{"formula": "monoclinic MgIrO₄", "sg": "P2₁/c", "case": "Mg_{Ir}× defect, 24-atom cell", "xc": "OFR2", "electronic density of states near the Fermi level (within about 0.4 eV) [states/eV per atom]": 0.645}
{"formula": "orthorhombic VCu₅Al₂", "sg": "Pmmm", "case": "v_{V}× defect, 32-atom cell", "xc": "PBEsol", "remark": "doubtful", "electronic density of states near the Fermi level (within about 0.4 eV) [states/eV per atom]": 0.438, "spin polarization near EF [%]": -5.40, "net spin magnetisation per cell [μB]": 0.789, "highest spin moment of any atom [μB]": 1.510}
{"formula": "rhombohedral AuCu₂Sn₃", "sg": "R3̄", "xc": "HSE06", "electronic density of states near the Fermi level (within about 0.4 eV) [states/eV per atom]": 0.278}
{"formula": "Sc3TiN4", "sg": "Cmmm", "case": "neutral Sc vacancy (site 1 of 2), 32-atom cell", "xc": "HSE03", "electronic density of states near the Fermi level (within about 0.4 eV) [states/eV per atom]": 0.096}
{"formula": "rhombohedral Ta₂V₃W", "sg": "R3̄m", "case": "Ta_{V}× defect, 24-atom cell", "xc": "r²SCAN+D3(BJ)-ATM", "electronic density of states near the Fermi level (within about 0.4 eV) [states/eV per atom]": 0.632}
{"formula": "La2Rh3Au", "sg": "R-3m", "case": "Cu substituting for Rh, 1 in 12", "xc": "HSE06", "electronic density of states near the Fermi level (within about 0.4 eV) [states/eV per atom]": 0.518}
{"formula": "rhombohedral MgScS₂", "sg": "R3̄m", "case": "V_{Mg}× defect, 28-atom cell", "xc": "optB86b-vdW", "electronic density of states near the Fermi level (within about 0.4 eV) [states/eV per atom]": 0.399}
{"formula": "cubic RhInBi", "sg": "F4̄3m", "case": "Ir_{Rh} defect, 1 in 8", "xc": "r2SCAN", "electronic density of states near the Fermi level (within about 0.4 eV) [states/eV per atom]": 0.423}
{"formula": "cubic MnPdNi₄", "sg": "F4̄3m", "xc": "optB88-vdW", "electronic density of states near the Fermi level (within about 0.4 eV) [states/eV per atom]": 1.464, "spin polarization near EF [%]": -17.64, "highest spin moment of any atom [μB]": 3.607}
{"formula": "ReAuGa2", "sg": "Pmma", "xc": "HSE06", "electronic density of states near the Fermi level (within about 0.4 eV) [states/eV per atom]": 0.300}
{"formula": "La3IrPt", "sg": "C2/m", "xc": "PBEsol", "electronic density of states near the Fermi level (within about 0.4 eV) [states/eV per atom]": 0.753}
{"formula": "HfNb2B4", "sg": "Immm", "xc": "HSE06", "electronic density of states near the Fermi level (within about 0.4 eV) [states/eV per atom]": 0.143}
{"formula": "TiCuAl2", "sg": "Cm", "xc": "PBEsol", "electronic density of states near the Fermi level (within about 0.4 eV) [states/eV per atom]": 0.640}
{"formula": "tetragonal Ag₂ZnGeTe₄", "sg": "I4̄2m", "case": "Bi_{Te} defect, 1 in 16", "xc": "PBEsol", "electronic density of states near the Fermi level (within about 0.4 eV) [states/eV per atom]": 0.267}
{"formula": "orthorhombic Sr₂Ir₂Si₅Ge", "sg": "Amm2", "xc": "LDA", "electronic density of states near the Fermi level (within about 0.4 eV) [states/eV per atom]": 0.369}
{"formula": "NbWMoS6", "sg": "P3m1", "xc": "SOGGA", "electronic density of states near the Fermi level (within about 0.4 eV) [states/eV per atom]": 0.257}
{"formula": "cubic NbIr₃", "sg": "Pm3̄m", "case": "Co_{Ir} defect, 16.7% Co", "xc": "PBEsol+SOC", "electronic density of states near the Fermi level (within about 0.4 eV) [states/eV per atom]": 0.574}
{"formula": "rhombohedral CaMnIn₄Se₈", "sg": "R3m", "xc": "PBEsol", "electronic density of states near the Fermi level (within about 0.4 eV) [states/eV per atom]": 0.174, "spin polarization near EF [%]": 48.80, "highest spin moment of any atom [μB]": 4.161}
{"formula": "orthorhombic Ti₅VC₃", "sg": "Cmmm", "xc": "HSE06", "electronic density of states near the Fermi level (within about 0.4 eV) [states/eV per atom]": 0.423}
{"formula": "orthorhombic La₄NiGa₃", "sg": "Pmm2", "xc": "r2SCAN", "electronic density of states near the Fermi level (within about 0.4 eV) [states/eV per atom]": 0.913}
{"formula": "Fe9Co2Pt", "sg": "P4/mmm", "case": "neutral Fe vacancy (next to 4 Co and 10 Fe), 24-atom cell", "xc": "PBEsol+SOC", "electronic density of states near the Fermi level (within about 0.4 eV) [states/eV per atom]": 0.827, "net spin magnetisation per cell [μB]": 52.73, "highest spin moment of any atom [μB]": 2.717, "maximum magnitude of the site-projected orbital moment [μB]": 0.098}
{"formula": "hexagonal HfRh₆Ge₃P", "sg": "P6̄m2", "case": "Ga_{Ge} defect, 1 in 9", "xc": "HSE06", "electronic density of states near the Fermi level (within about 0.4 eV) [states/eV per atom]": 0.311}
{"formula": "V6PtGa", "sg": "Pm-3", "case": "neutral V vacancy, 32-atom cell", "xc": "HSE06", "electronic density of states near the Fermi level (within about 0.4 eV) [states/eV per atom]": 0.714}
{"formula": "K2PdNiH6", "sg": "P-3m1", "case": "Cu substituting for Ni, 1 in 6", "xc": "r²SCAN+rVV10", "electronic density of states near the Fermi level (within about 0.4 eV) [states/eV per atom]": 0.102}